Calculated properties

a-InGaZnO<sub>4</sub> (cooling rate 270 K/ps), O atom (neighbours Ga at 1.91 Å (which has 5 O), Ga at 1.91 Å (5 O), In at 2.20 Å (5 O); 3.59 Å from the defect) at an O vacancy holding one H (charge -1; as H on metal; the missing O was bonded to 2 In and 1 Ga; nearest metals Zn at 1.5 Å, In at 1.9 Å, Zn at 2.1 Å, Zn at 2.6 Å and Ga at 3.0 Å) by r2SCAN meta-GGA (remark: such values missed their lab check; a learned potential made the glass; metals trap two of the electrons, and in HSE06 such forms are almost never as stable as charge +1; includes a lasting rearrangement of the glass) → quadrupole coupling C_Q of ¹⁷O 3.28 MHz, field-gradient asymmetry η 0.73